First-principles data

Task: estimate the r2SCAN+rVV10 result for bis(acetylacetonato)dicarbonylruthenium adsorbed on a full inhibitor layer of butanethiol (bound by BuSH → C4H9S* + ½ H2; 5.6 per nm²) on bare TiN(100) slab (surface cell area 1.78 nm²) (remark: not checked against measurements; the reference layer relaxed to a lower form).
Answer: molecular adsorption energy (negative if bound) -0.47 eV

Q: What does r2SCAN+rVV10 give for (diisopropylamino)silane adsorbed on a full inhibitor layer of aniline (bound by aniline → C6H6N* + ½ H2; 2.7 per nm²), less one molecule per cell, on clean (110) facet of W (surface cell area 1.48 nm²) (remark: not checked against measurements)?
A: The molecular adsorption energy (negative if bound) is -3.86 eV.

Task: estimate the r2SCAN+rVV10 result for the reaction Mo(PhEt)2 → Mo(PhEt)* + PhEt (Mo(PhEt)2 = bis(ethylbenzene)molybdenum) on chlorinated m-HfO2(-111) (2.3 terminal Cl/nm², 6.9 bridging Cl/nm²) (surface cell area 1.31 nm²) (remark: this method missed its lab check on barriers; a lower path may exist; a spin crossing wasn't calculated; an electron probably moves on adsorption; includes the strain of a crowded layer; the saddle may be that of another motion).
Answer: activation barrier (from the adsorbed state) 1.67 eV

Q: What does r2SCAN+rVV10 give for the reaction CCTBA → Co2(CO)5(C6H10)* + CO (CCTBA = dicobalt hexacarbonyl tert-butylacetylene) on a-Si3N4 with 4.3 NH2/nm² and 4.3 NH/nm² (surface cell area 1.16 nm²) (remark: this method missed its lab check on barriers; its edge-sharing tetrahedra may be unusually reactive; one patch of a glass that a learned potential made; the reference surface relaxed to a lower form; the slab has a lower form)?
A: The transition-state energy (relative to the separated reactants) is 0.52 eV.

Q: What does rev-vdW-DF2//r2SCAN+rVV10 give for the reaction O-H* + Ru(EtCp)(dmpd) → O-Ru(dmpd)* + EtCpH (Ru(EtCp)(dmpd) = (2,4-dimethylpentadienyl)(ethylcyclopentadienyl)ruthenium) on amorphous MoO3 slab with a surface OH density of 4.1 per nm², modeling the native oxide on molybdenum (surface cell area 1.46 nm²) (remark: not checked against measurements; one patch of a glass that a learned potential made)?
A: The reaction energy (from the separated reactants to the adsorbed products) is -0.68 eV, the reaction energy (from the separated reactants to the separated products) is 0.24 eV and the desorption energy of the gaseous product is 0.92 eV.

Q: What does transition-state theory on optB88-vdW//r2SCAN+rVV10 give for the reaction [C6H8]H* + RuO4 → [C6H8]ORuO2(OH)* at a full inhibitor layer of 1-hexyne (bound by BuCCH → C6H9* + ½ H2; 6.3 per nm²) on clean (0001) facet of Ru (lateral cell area 1.57 nm², under 10 Pa of gas) (remark: not checked against measurements; an unconfirmed saddle; its electronic state is in doubt; the adsorbed precursor is ionized, so this holds only at about one per cell; with estimated vibrations)?
A: The Arrhenius activation energy of the reaction from the adsorbed state (250 °C) is 1.17 eV and the log10 of the rate constant of the reaction from the adsorbed state in s⁻¹ (250 °C) is -0.4.

Q: What does transition-state theory on rev-vdW-DF2//r2SCAN+rVV10 give for the reaction O-[C3H9Si]* + MoCl5 → O-MoCl4* + [C3H9Si]Cl at a full inhibitor layer of (dimethylamino)trimethylsilane (bound by SiMe3(NMe2) + H* → SiC3H9* + C2H7N; 2.5 per nm²), less one molecule per cell, on α-cristobalite SiO2(101) with 4.9 single silanols per nm² (1.63 nm² cell, gas at 10 Pa) (remark: not checked against measurements; an unconfirmed saddle; with estimated vibrations)?
A: The log10 of the rate constant of the reaction from the adsorbed state in s⁻¹ (400 °C) is -8.8.

Q: What does r2SCAN+rVV10 give for the reaction Al(iBu)3 → AlC8H18* + C4H8* + H* (in which further bonds part too; Al(iBu)3 = triisobutylaluminium) on bare Cu(111) (1.48 nm² cell)?
A: The Bader charge of the reacting C atom at the transition state is 0.00 e and the Bader charge of the reacting H atom at the transition state is -0.25 e.